Simulation summary

| Crystal | Space group | Case | measured | Functional | Valence band maximum below the vacuum level [eV] |
|---|---|---|---|---|---|
| Si2N2O | Cmc21 | (010) surface, 5.5 Å film | - | LDA | 6.43 |
| quartz (O2Si) | P3_221, No. 154 | (0001) facet, film thickness 11.0 Å | O2Si (amorphous): ionisation energy = 9.4 eV | HSE06@PBE | 9.79 |
| monoclinic GaTe | C2/m, No. 12 | free-standing 2D crystal, number of layers: 2 | GaTe (C2/m): ionisation energy = 4.95 eV | HSE06@PBE | 5.20 |
| BN | - | C substituting for N in a sheet, 25% C | - | PBE | 5.46 |